Within HSE06 on r2SCAN geometries, an In atom (neighbours O at 2.06, 2.09, 2.11, 2.17 and 2.18 Å; nearest metal Ga at 2.91 Å; 2.55 Å from the defect) at interstitial H (charge +1; as a hydroxyl; nearest metals In at 2.6 Å, In at 2.6 Å, In at 2.8 Å, Ga at 3.3 Å and In at 3.3 Å) in amorphous-phase InGaZnO4 (remark: such values missed their lab check, which had only other elements; a learned potential made the glass) is found to have an indium-115 quadrupolar coupling C_Q of 299 MHz and an electric-field-gradient (EFG) asymmetry η of 0.55.